Calculated properties

formula & symmetry & case & theory & result & experiment \\
\hline
CuAlGaO4 & Imma & - & PBEsol+D3 & density of states within about 0.4 eV of the Fermi level 0.396 states/eV per atom; spin polarisation near the Fermi level -69.55 %; largest spin moment on one atom 0.621 μB & - \\
orthorhombic VAu$_{2}$ & No. 63 & - & WC & density of states within about 0.4 eV of the Fermi level 0.895 states/eV per atom; largest spin moment on one atom 2.010 μB & - \\
NiPdZn2As2 & P-4m2 & - & PBEsol & density of states within about 0.4 eV of the Fermi level 0.319 states/eV per atom; highest zone-centre vibration of the computed cell 239.4 cm⁻¹ & - \\
tetragonal Ta$_{2}$Nb$_{4}$Mo$_{5}$W & No. 139 & - & r2SCAN & density of states within about 0.4 eV of the Fermi level 0.721 states/eV per atom; highest zone-centre vibration of the computed cell 254.4 cm⁻¹; energy of mixing from TaNb2Mo3 and TaNb2W3 in the P4/mmm structure -0.953 meV/atom & - \\
Pt3MoSe2Te6 & P3m1 & - & r2SCAN+rVV10+SOC & density of states within about 0.4 eV of the Fermi level 0.462 states/eV per atom & - \\
trigonal HgBiSb & No. 156 & - & r2SCAN+rVV10 & density of states within about 0.4 eV of the Fermi level 0.317 states/eV per atom; energy of mixing from HgSb2 and HgBi2 in the P-3m1 structure -1.566 meV/atom & - \\
orthorhombic ScSeO & No. 64 & - & LDA & density of states within about 0.4 eV of the Fermi level 0.205 states/eV per atom & - \\
monoclinic ordered Sr$_{2.5}$Ca$_{0.5}$Ag$_{2}$Zn & No. 12 & - & PBEsol & density of states within about 0.4 eV of the Fermi level 0.738 states/eV per atom; shear modulus (Hill average) 16.09 GPa; Young's modulus (Hill average) 41.47 GPa; highest zone-centre vibration of the computed cell 160.0 cm⁻¹; energy of mixing from Ca3Ag2Zn and Sr3Ag2Zn in the Cmmm structure 7.394 meV/atom; Poisson's ratio (Hill average) 0.289 & - \\
Nb3SeTe8 & C2/m & +2.25% shear strain between [100] and [010] & LDA & density of states within about 0.4 eV of the Fermi level 0.688 states/eV per atom & - \\
tetragonal TiNbWAl & No. 139 & - & optB88-vdW & density of states within about 0.4 eV of the Fermi level 0.623 states/eV per atom & - \\
AlB2-type HfB$_{2}$ & - & - & WC & density of states within about 0.4 eV of the Fermi level 0.096 states/eV per atom & - \\
trigonal ZrTi$_{5}$N$_{6}$ & No. 164 & - & LAK & density of states within about 0.4 eV of the Fermi level 0.387 states/eV per atom & - \\
rhombohedral ordered SnSi$_{0.5}$Ge$_{0.5}$Se$_{3}$ & No. 146 & - & PBEsol & density of states within about 0.4 eV of the Fermi level 0.397 states/eV per atom; shear modulus (Hill average) 16.17 GPa; Young's modulus (Hill average) 43.81 GPa; highest zone-centre vibration of the computed cell 291.5 cm⁻¹; energy of mixing from SnGeSe3 and SnSiSe3 in the R-3 structure 7.393 meV/atom; Poisson's ratio (Hill average) 0.354 & - \\
BaGaSi & P4/nmm & - & MS0 & density of states within about 0.4 eV of the Fermi level 0.381 states/eV per atom & - \\
CeFe2P2 & I4/mmm, No. 139 & - & PBEsol+SOC & density of states within about 0.4 eV of the Fermi level 1.381 states/eV per atom & - \\
Ca4TeSI2 & P2/m & - & r2SCAN+D3(BJ)-ATM+SOC & density of states within about 0.4 eV of the Fermi level 0.433 states/eV per atom & - \\
cubic perovskite SrFeO$_{3}$ & No. 221 & - & MS-PBEl & density of states within about 0.4 eV of the Fermi level 0.208 states/eV per atom; spin polarisation near the Fermi level -15.97 %; largest spin moment on one atom 3.160 μB & ordered moment = 2.7 μB (cubic perovskite, for Fe, spiral order, near-stoichiometric oxygen) \\
InGa6N4Sb3 & Cm & - & r2SCAN & density of states within about 0.4 eV of the Fermi level 0.220 states/eV per atom & - \\
Nb2ReS8Zr & #156 & (0001) plane strained biaxially by +0.8% & vdW-DF & density of states within about 0.4 eV of the Fermi level 0.608 states/eV per atom & - \\
monoclinic IrRhPt$_{10}$ & No. 12 & - & LDA & density of states within about 0.4 eV of the Fermi level 1.525 states/eV per atom & - \\
tetragonal Sr$_{3}$LaFe$_{4}$C$_{4}$ & No. 107 & - & PBEsol+SOC & density of states within about 0.4 eV of the Fermi level 0.784 states/eV per atom & - \\
monoclinic La$_{2}$CoRh$_{2}$Ni & No. 12 & - & HSE06 & density of states within about 0.4 eV of the Fermi level 0.543 states/eV per atom; highest zone-centre vibration of the computed cell 248.4 cm⁻¹ & - \\
orthorhombic HfZr$_{2}$Pt$_{3}$Ni$_{3}$Zn$_{3}$ & No. 44 & - & HSE06 & density of states within about 0.4 eV of the Fermi level 0.485 states/eV per atom & - \\
tetragonal CrWCu$_{2}$Al$_{2}$ & No. 99 & - & r2SCAN & density of states within about 0.4 eV of the Fermi level 0.396 states/eV per atom; highest zone-centre vibration of the computed cell 334.9 cm⁻¹; energy of mixing from CrCuAl and WCuAl in the P4/nmm structure -3.321 meV/atom & - \\